First-principles data

compound, case, method, remark, result
bare Mo(110) slab, "O atom (bonded to H, and to 3 Mo of the surface) of intact adsorbed OH, adsorbate coverage of 0.89 per nm²", r2SCAN ΔSCF on r2SCAN+rVV10 geometries, -, O 1s core-level binding energy relative to E_F (calibrated against one experimental peak) 532.40 eV
o-phase Hf0.5Zr0.5O2 with W(001) top and bottom electrodes, O atom (bonded to 2 Hf at 2.03 to 2.08 Å and 1 W at 2.04 Å; 2.1 Å into the orthorhombic Hf0.5Zr0.5O2 from the electrode's outer plane that the polarization points towards) in a stack, PBEsol ΔSCF on r2SCAN geometries, atoms' shifts narrowly missed their lab check; one small model of the interface; the oxide's binding energies are probably too high, O 1s core-level binding energy referenced to E_F and calibrated against one experimental peak 531.10 eV
amorphous SiO2 with 4.1 Si-CH3 per nm², "O atom (in O4Ru; bonded to Ru; one of 2 alike) of reacted RuO4 (turned into CH3O4Ru (with CH3 from the slab, on Si)), coverage 0.69 per nm²", PBEsol ΔSCF on r2SCAN+rVV10 geometries, "its lab check passed, but had no case like this; one small patch, and a learned potential made the glass; other products may be lower; less sure, as electrons probably drifted into a level that the hole pulls down", "O 1s core ionization energy (relative to the vacuum level of the surface with no adsorbate, calibrated using one experimental peak) 537.04 eV; O 1s core-level shift with respect to the substrate line -0.26 eV"
bare Rh(111) slab, "O atom (in C2CoNO3; bonded to C; one of 2 alike) of reacted Co(CO)3(NO) (split into C2CoNO3 (on Rh) and CO (on Rh)), adsorbate coverage of 1.01 per nm²", RPBE ΔSCF on r2SCAN+rVV10 geometries, "its lab check passed, but had no case like this; other products may be lower", O 1s core-level binding energy relative to E_F (calibrated against one experimental peak) 531.11 eV
clean Si(100)-p(2×2) surface with asymmetric dimers, "O atom (bonded to H and C) of intact adsorbed hexafluoroacetylacetone (enol), adsorbate coverage of 0.85 per nm²", PBEsol ΔSCF on r2SCAN+rVV10 geometries, "its lab check passed, but had no case like this", "O 1s core ionization energy (relative to the vacuum level of the surface with no adsorbate, calibrated using one experimental peak) 537.85 eV"
"Al2O3 (amorphous, 7.2 surface OH per nm²)", "surface O atom (bonded to 2 Al; 4.9 Å below the adsorbate-free surface's top heavy atom) beside reacted MoF6 (split into F5MoO (with O from the slab, with no bond to the surface) and F (on Al)), adsorbate coverage of 0.90 per nm²", HSE06 ΔSCF on r2SCAN+rVV10 geometries, "its lab check passed, but had no case like this; one small patch, and a learned potential made the glass; the surface is metastable, as it has a lower form; includes a rearrangement of the slab; other products may be lower", "O 1s core ionization energy (relative to the vacuum level of the surface with no adsorbate, calibrated using one experimental peak) 534.45 eV; O 1s core-level shift with respect to the substrate line -1.54 eV"
clean Si-Co-Si trilayer-terminated CoSi2(111), "O atom (in OH; bonded to H, and to Si of the surface) of reacted EtCOOH (split into C3H5O (on Co and Si) and OH (on Si)), adsorbate coverage of 0.91 per nm²", RPBE ΔSCF on r2SCAN+rVV10 geometries, "its lab check passed, but had no case like this; other products may be lower", O 1s core-level binding energy relative to E_F (calibrated against one experimental peak) 531.19 eV
(010)-oriented monoclinic HfO2 between two (001)-oriented TiN electrodes with O added at an areal density of 7.5 nm⁻², O atom (bonded to 4 Ti at 2.00 to 2.31 Å; 0.3 Å from the defect's centre; 0.3 Å into the electrode from the electrode's outer plane) at an N vacancy (in the electrode's outer plane) in a stack, LAK ΔSCF on r2SCAN geometries, atoms' shifts narrowly missed their lab check; one small model of the interface; includes a wider rearrangement of the stack; atoms move off their sites, O 1s core-level binding energy referenced to E_F and calibrated against one experimental peak 530.22 eV